According to SCAN, WTa2HfO10 (space group P4, no. 75) (pressure: 10 GPa) has an optical transition energy (median) of 7.889 eV. According to SevenNet-l3i5 (machine-learned potential), NTe (space group Cmcm, no. 63) (remark: doubtful: it includes the strain energy of another functional's geometry) has an E_form of 0.91 eV per atom. At the r²SCAN+rVV10 level, ScGe3BiTe6 (space group R3m, no. 160) (pressure: 6 GPa) shows a mean atomic volume of 26.1 Å³ per atom. At the r2SCAN level, AlIn4N4As (space group I-4m2, no. 119) shows a ρ of 6.238 g/cm3, a mean nearest-neighbour distance of 2.156 Å, a unit-cell edge length a of 3.583 Å, a lattice constant c of 25.59 Å and an average of the 4 shortest interatomic distances from the N site of 2.129 Å.